Simulation summary

Formula  Symmetry  Method  Calculated energy gap [eV]
ordered AlSe0.5S0.5  P-6m2  LDA  1.2